At the r²SCAN+rVV10 level, the ligand transfer F* + Si(CH3)4 → CH3* + SiF(CH3)3, which hands CH3 to a top Hf atom (originally bonded to 6 F) on amorphous HfF4 model (1.39 nm² cell) (remark: one site of one small amorphous model) shows a length of the C–Hf bond formed in the reaction, in the product geometry of 2.17 Å.